| compound | method | remark | result |
|---|---|---|---|
| a-(SiO2)0.742(B2O3)0.258 | r2SCAN+rVV10 | a learned potential made the glass; the cells have voids | mean Born effective charge (BEC) on boron atoms 2.21 e; mean Born effective charge (BEC) on oxygen atoms -1.56 e; mean Born effective charge (BEC) on silicon atoms 3.22 e |
| a-(In2O3)0.681(GeO2)0.319 | r2SCAN | a learned potential made the glass | static dielectric constant ε0 16.111 |
| a-Si0.76Zr0.24O1.333N0.444 | r2SCAN+rVV10 | a learned potential made the glass | harmonic specific heat at 100 K 0.207 J/(g K); harmonic specific heat at 150 K 0.334 J/(g K); harmonic specific heat at 200 K 0.441 J/(g K); harmonic specific heat at 250 K 0.531 J/(g K); harmonic specific heat at 300 K 0.604 J/(g K); harmonic specific heat at 400 K 0.714 J/(g K) |
| a-Ge33Si19Se48 | a learned potential | - | mass per unit volume 3.997 g cm⁻³; atomic number density 35.809 atoms/nm³; ⟨r⟩ 3.036 |